Calculated properties

[HSE06+D3] ScBr2I (C2/m), +2.4% biaxial strain in the (001) plane, other dimensions held (remark: doubtful): conduction-band effective mass = 1.61 m_e
[GLLB-SC] aluminum arsenate (C2221), -2% biaxial strain in the (001) plane: conduction-band effective mass = 0.62 m_e
[HSE06+D3] AlGaTe2 (Cm), +1.5% biaxial strain in the (001) plane (remark: doubtful): conduction-band effective mass = 0.28 m_e
[SCAN] Mg2HfGeO6 (R3), +2.4% uniaxial strain along [0001]: conduction-band effective mass = 0.47 m_e